ZrO2 in the antipolar orthorhombic Pbca structure with a non-compensated O vacancy content of 1.56% (per O site), coherent with the polar phase's (001) plane at +2% biaxial strain, in its own energetically preferred orientation, Zr32O63 simulation cell
functional: DFT-PBEsol
remark: not checked against measurements
shortest edge of the pseudocubic cell: 4.936 Å
middle edge of the pseudocubic cell: 5.152 Å
longest edge of the pseudocubic cell: 5.360 Å

amorphous Ga-Zn oxide (Ga:Zn = 1:2), O atom (neighbours Ga at 1.87 Å (which has 4 O), Zn at 1.89 Å (3 O), Zn at 1.92 Å (3 O); 2.69 Å from the defect) at an O vacancy holding one H (charge +1; as H on metal; the missing O was bonded to 1 Ga and 2 Zn; nearest metals Ga at 1.8 Å, Zn at 1.9 Å, Zn at 2.4 Å, Zn at 3.3 Å and Zn at 3.4 Å)
functional: LAK on r²SCAN geometries
remark: such values missed their lab check; a learned potential made the glass
quadrupole coupling C_Q of ¹⁷O: 5.11 MHz
field-gradient asymmetry η: 0.46

a-In-Ga-O (cation ratio In:Ga = 1:5), O atom (bonded to 1 In and 2 Ga; 2.86 Å from the defect) at an O vacancy with one H 2.8 Å away (charge -1; as H on metal; the missing O was bonded to 3 Ga; the metals nearest to the vacant site are Ga at 1.5 Å, Ga at 1.7 Å, Ga at 2.2 Å, Ga at 3.2 Å and Ga at 3.3 Å)
functional: HSE06 on r²SCAN geometries
remark: such values missed their lab check; a learned potential made the glass; metals trap two of the electrons, and in HSE06 such forms are almost never as stable as charge +1
quadrupole coupling C_Q of ¹⁷O: 5.51 MHz

Al3As4In in P-43m, Cu substitutional on Al (Cu(Al)), ordered alloy
functional: DFT-HSE06
remark: this method missed its lab check on levels
zero phonon line (electron capture at charge -1): 1.17 eV
relaxation energy (electron capture at charge -1): 0.16 eV
mean phonon energy (electron capture at charge -1): 26 meV
lower bound on the Huang Rhys factor (electron capture at charge -1): 6.3
classical barrier to nonradiative capture (electron capture at charge -1): 1.57 eV
emission peak if radiative (electron capture at charge -1): 1.01 eV

near-interfacial O_i defect in an a-HfO2/a-In2O3 stack, 1.7 Å into the amorphous HfO2 from interface 2, bonded to 2 In + 1 O at charge +2, bonded to 2 Hf + 1 In at charge -2, Fermi level at the VBM of amorphous In2O3, against O2 molecules
functional: DFT-HSE06
remark: one site in one model; includes a wider rearrangement of the stack; the defect moves or rebonds away from this site; not converged with the cell's size; not checked against measurements
formation energy (charge -2): 4.20 eV

reduction half-reaction [TiOCl(H2O)4]⁺ + H⁺ + e⁻ ⇌ [TiCl(OH)(H2O)4]⁺ in aqueous solution
functional: PBE0-D3(BJ)/SMD//B3LYP-D4 with 12 explicit outer waters
remark: the method's mean absolute error on like measurements is 0.19 V
standard reduction potential vs SHE: 0.00 V

O vacancy with added NH near the interface of amorphous Al2O3 on amorphous SiO2, 1.2 Å from interface 1 on the amorphous Al2O3 side
functional: DFT-HSE06
remark: one site in one model; the glass itself may hold the carrier; the passivant doesn't stay bonded at the defect; the defect moves or rebonds away from this site; an unsure charge correction; this method missed its lab check
transition level above valence band of amorphous Al2O3 (+6/+4): 0.03 eV

an O vacancy near the interface of SiO2 on the polar faces of 4H-SiC (model 3), 2.7 Å into the amorphous SiO2 from interface 1, the Si face, (0001), of 4H-SiC against SiO2, at a site bonded to 2 Si
functional: DFT-HSE06
remark: one site in one model
net spin moment (charge state 0): 0.00 μB
shortest distance across the vacancy, Si-Si (charge state 0): 2.37 Å

reaction Ni(Me-amd)2* → Ni(CH3NC(CH3)NCH2)(Me-amd)* + H* on Ni/Si-terminated NiSi(111) precovered with 2.6 N(CH3)2 per nm², 1.54 nm² cell, Me-amd: N,N'-dimethylacetamidinate
functional: rev-vdW-DF2
remark: this method missed its lab check on clean surfaces' barriers; the surface itself rearranges; a bond is so stretched that an adsorbate may be little more than its pieces; the layer rearranges into a higher form than its reference, and a lower one may exist; only an estimate, as no saddle converged
activation barrier from the adsorbed reactant: 1.33 eV

GeH2(OH)-SiH3 + HF2⁻ + NH4⁺ reaction (aqueous, Ge-Si cleavage, SiGe cluster model), adduct-free direct pathway, 1 M etchant as a preformed complex, 3 added explicit waters
functional: ωB97M-V/SMD//B3LYP-D4
remark: this method missed its lab check; the change with temperature is unreliable; ωB97M-V's barriers for Ge and SiGe are far above those from measured etch rates
Gibbs energy barrier at 80 °C (largest rise from the reactants or any minimum reached first): 160.1 kJ/mol
log10 of the Eyring rate per bond in s⁻¹ (80 °C, 1 mol/L of preassociated etchant): -10.8

interstitial H near the interface of amorphous HfO2 on amorphous Al2O3, 1.0 Å into the amorphous Al2O3 from interface 1, bonded to 1 O at charge +1, bonded to 1 Al + 1 Hf at charge -1
functional: HISS
remark: one site in one model; a metastable level in HSE06; the H stays a proton, with its electrons on the stack's own atoms; the same calculation in HSE06 missed its lab check
transition level above valence band of amorphous HfO2 (+1/0): 5.61 eV
transition level above valence band of amorphous HfO2 (0/-1): 3.05 eV

monoclinic ZrO2 in P21/c, C on O's site, on the O site with 4 Zr neighbours at a mean 2.21 Å, net spin 0 μB at charge 0 and 1 μB at charge -1, in a metastable form at charge 0
functional: DD-r²SCAN
remark: one charge is never the lowest (negative U); a lower electronic state was found; from an extrapolated curve; such values missed their lab check
relaxation energy (charge -1, from the geometry of charge 0): 4.18 eV

monoclinic HfO2 in P2_1/c, W substitutional on Hf paired with the Hf vacancy (W(Hf)–V(Hf)), charge -1, spin 1/2, about C1 symmetry, nucleus: W with 7 O at 1.75 to 2.30 Å, part of the defect, 3.67 Å from the atom with the most spin
functional: DFT-HSE06
remark: transition-metal guests' couplings missed their lab check; this charge is never the stable one; the PAW potential made test molecules' isotropic parts too large; the isotropic part lacks core polarization; in a test radical the isotropic part was over 25% off the all-electron value
isotropic ¹⁸³W hyperfine coupling a: -0.47 MHz

a-In-Ga-O (cation ratio In:Ga = 1:2), O atom (bonded to 3 Ga; 3.52 Å from the defect) at an O vacancy holding one H (charge +1; as H on metal; the missing O was bonded to 1 In and 3 Ga; nearest metals Ga at 1.9 Å, Ga at 1.9 Å, Ga at 2.2 Å, In at 2.3 Å and Ga at 3.4 Å)
functional: HSE06 on r²SCAN geometries
remark: such values missed their lab check; a learned potential made the glass; the sign means little, as η is near 1
quadrupole coupling C_Q of ¹⁷O: -3.51 MHz

oxidative addition RuCl4(g) + HI(g) → RuHCl4I(g)
functional: ωB97X-D3(BJ)
remark: a ground state's spin is unsure; spin-contaminated
activation entropy at 298 K and 1 bar (from separated reactants, triplet path): -125.2 J/(mol K)
zero-point contribution to the activation enthalpy (from separated reactants, triplet path): 5.0 kJ/mol

the aqueous cleavage of the Si-H bond of Si(GeH3)3-H (a cluster model of SiGe) by NH2O⁻, 3 further explicit waters, etchant at 1 mol/L, an alternative to the lowest path found, associative path
functional: r²SCAN-D4/SMD//B3LYP-D4
remark: this method missed its lab check; the vibrations don't confirm a saddle
Gibbs energy barrier at 25 °C (largest rise from the reactants or any minimum reached first): 64.9 kJ/mol

dissociation of adsorbed CH3CH2OH into adsorbed CH3CH2O and H on Cl-precovered Ru(0001) (5.9 Cl atoms per nm²), surface cell area 1.02 nm²
functional: rev-vdW-DF2
remark: this method missed its lab check on clean surfaces' barriers
activation barrier from the adsorbed reactant: 0.94 eV
reverse activation barrier from the separately adsorbed products: 0.91 eV
energy of the transition state less that on the clean surface, both relative to the gas: 0.08 eV

α-cristobalite SiO2(101) slab bearing 4.9 single silanols (≡Si-OH) per square nanometer of surface, band of the Si-O stretch of O bonded to Mo and Si (mixed with the Mo-O stretch of O bonded to Mo and Si; one mode per cell) at the reacting site after the step O-Mo(NMe2)3* → O-MoH(NMe2)2* + MeN=CH2 (earlier: Mo(NMe2)4 binds at O-H and loses NMe2 as HNMe2), cell area 1.6 nm²
functional: rev-vdW-DF2
remark: such values missed their lab check in r2SCAN+rVV10; the product may have lower forms
harmonic wavenumber: 1000 cm-1

B1 MgO, Ti substitutional on Mg paired with interstitial H (Ti(Mg)–H(i)), charge 0, spin 1/2, about Cs symmetry, nucleus: Ti with 1 H at 1.62 Å and 6 O at 2.15 to 2.18 Å, part of the defect and with the most spin
functional: DFT-HSE06
remark: transition-metal guests' couplings missed their lab check; the orbital term is left out, and may be large
axial ⁴⁷Ti hyperfine coupling b (A∥ = a + 2b): 16.4 MHz

uncovered (111) face of In2O3 in its bixbyite form, F atom (bonded to 2 In of the surface; F-surface In 2.21 to 2.30 Å) of reacted NF3 (split into NO (with O from the slab, on O) and 3 × F (on In)), surface coverage 0.56 nm⁻²
functional: r²SCAN ΔSCF on r²SCAN+rVV10 geometries
remark: its lab check passed, but had no case like this; other products may be lower
core-level F 1s binding energy (from the vacuum level of the adsorbate-free surface, calibrated to one measured line): 689.66 eV

H-covered InN(0001) with a 2×2 N-adatom reconstruction, reaction GeH4(g) + H* → GeH3* + H2(g) (exchange with a surface group; the molecule's H atom bonds to the surface group's H atom, and the rest of the molecule stays on the surface) at a surface N adatom, 1.30 nm² surface cell
functional: r²SCAN+rVV10
zero-point correction to the activation barrier (from the adsorbed state): -0.02 eV
zero-point correction to the transition-state energy (relative to the separated reactants): 0.00 eV
zero-point correction to the adsorption energy before reaction: 0.02 eV
zero-point correction to the reaction energy (from the separated reactants to the separated products): -0.17 eV

aqueous cleavage of the Si-O bond of Si(CH3)2-O in the ring Si(CH3)2O(SiH2O) (a cluster model of a low-k organosilicate) by acid hydrolysis with H3O⁺, 3 added explicit waters, c(etchant) = 1 mol/L, direct no-adduct path instead of the lowest path located
functional: r²SCAN-D4/SMD//B3LYP-D4
remark: this method missed its lab check; probably too high, as the hydronium must stay beside the bond
Gibbs energy barrier at 25 °C (largest rise from the reactants or any minimum reached first): 55.4 kJ/mol

RhSi in Pnma, Co substitutional on Rh (Co(Rh)), element-rich limits at μi = μi(pure element) or where a vacancy formation energy reaches zero, other compounds neglected
functional: DFT-r2SCAN
remark: not checked against measurements
solution energy (Rh-rich, Co from bulk Co): 1.02 eV
solution energy (Si-rich, Co from bulk Co): -0.67 eV

wurtzite GaN in P63mc, Zn on Ga's site next to interstitial F, charge -1, Cs symmetry, local vibrational mode: the 6th highest of 6, mainly a stretch of Zn-F, in a phonon gap
functional: DFT-r2SCAN
remark: its lab check passed, but had no case like this
harmonic wavenumber: 406 cm-1

InGaZnO4, recoiling O atom, layered, Ga/Zn-ordered structure, axes b < a < c, bonded to 2 Ga and 2 Zn, 182-atom cell at 0 K, kicked along [0.54 1 0.46], 52° from pointing at a bonded neighbour, on a line that passes 1.1 Å from the In atom 4.6 Å ahead, one trajectory after a recoil of 14.3 eV
functional: r²SCAN molecular dynamics
remark: may be off, as a trajectory didn't conserve energy well; may depend on the k-points and the cell's size
potential energy over the perfect crystal's (at 2.57 fs): 0.71 eV
potential energy over the perfect crystal's (at 4.29 fs): 1.76 eV
potential energy over the perfect crystal's (at 6.03 fs): 2.86 eV
potential energy over the perfect crystal's (at 8.78 fs): 3.82 eV
potential energy over the perfect crystal's (at 12.74 fs): 4.59 eV
potential energy over the perfect crystal's (at 19.26 fs): 6.67 eV

a-In-Zn-O (cation ratio In:Zn = 2:1), Zn atom (bonded to 4 O; 3.53 Å from the defect) at interstitial H (charge -1; as a hydroxyl; nearest metals Zn at 2.4 Å, Zn at 2.6 Å, In at 2.7 Å, In at 2.8 Å and In at 2.8 Å)
functional: DFT-r2SCAN
remark: such values missed their lab check; a learned potential made the glass; it may ionize in a larger cell; metals trap two of the electrons, and in HSE06 such forms are almost never as stable as charge +1
quadrupole coupling C_Q of ⁶⁷Zn: 17.5 MHz
field-gradient asymmetry η: 0.84

amorphous In-Ga oxide (In:Ga = 2:1), O atom (bonded to 2 In and 1 Ga; 3.12 Å from the defect) at an O vacancy (charge 0; the missing O was bonded to 3 In and 1 Ga; nearest metals In at 2.0 Å, In at 2.1 Å, In at 2.1 Å, Ga at 2.3 Å and Ga at 4.0 Å)
functional: DFT-r2SCAN
remark: not checked against measurements; a learned potential made the glass; it may ionize in a larger cell; with the core hole its sign may differ
initial-state O 1s binding-energy shift (relative to its element's mean in the defect-free film): -0.19 eV
initial-state O 1s binding-energy shift (relative to the same atom without the defect): 0.26 eV

bilayer of GaSe-type Ga2SeTe (Te-Ga-Ga-Se from the bottom) on ZrSe2 in AbC AccA stacking, stacking sequence read from the bottom up, capital letters denote anions, lattice-matched by strain
functional: optB86b-vdW
remark: not checked against measurements; rough, as the gap is nearly or fully closed; sensitive to the choice of valence shells
interlayer spacing between the facing atomic planes: 3.190 Å

Si0.5Ge0.5(100)-(2×1), with one F on each dimer atom, etch step (*Si)SiF3 + *Ge-F → *Si + *Ge + SiF4(g) (SiF4 leaving, with a neighbour's F; once the site has reacted with 2 F2), at a site where one Si atom starts bonded to F at 1.56, F at 1.59, F at 1.60, Si at 2.34 Å, 1.22 nm² cell
functional: r²SCAN+rVV10
remark: not checked against measurements; one random arrangement of the alloy; the atom is taken from another neighbour than the equation's
reaction energy (to the separated products, at the best site found): 0.12 eV

polar orthorhombic (Pca21) Hf0.5Zr0.5O2 with Mg on 6.25% of the cation sites and Ta on 12.5% of the cation sites, stress-free, one quasi-random Hf13Zr13Ta4Mg2O64 cell, uniform polarization reversal with oxygen crossing the cation planes, through Pbcm
functional: DFT (LDA)
remark: the same calculation in r2SCAN+rVV10 missed its lab check; real films switch at far lower fields
intrinsic coercive field from the path's steepest slope (forward): 16.4 MV/cm
intrinsic coercive field from the path's steepest slope (backward): 17.3 MV/cm

the reaction SiH3CH3* → CH3* + SiH3* on Si-terminated tetragonal MoSi2(112) precovered with 16.9 F per nm², 1.24 nm² cell
functional: r²SCAN+rVV10//rev-vdW-DF2
remark: not checked against measurements; the surface itself rearranges; the layer rearranges into a higher form than its reference, and a lower one may exist; the layer has a lower arrangement that the search missed; may include a further rebuilding of the surface
reaction energy (each species adsorbed separately): 0.77 eV

HfZrO4 in Pc, Al on Hf's site next to Ga on Hf's site, polar orthorhombic phase, Hf and Zr in alternate (001) planes, charge -1, spin 1/2, about C1 symmetry, nucleus: O with 1 Ga at 1.90 Å, 1 Zr at 2.16 Å and 1 Hf at 2.22 Å, 2.91 Å from the atom with the most spin
functional: PBEsol on HSE06 geometries
remark: this charge is never the stable one
isotropic ¹⁷O hyperfine coupling a: -3.86 MHz
axial ¹⁷O hyperfine coupling b (A∥ = a + 2b): -6.11 MHz
quadrupole coupling eQVzz/h of ¹⁷O: -3.83 MHz
net spin on the atom (in its Voronoi cell): 0.037 electrons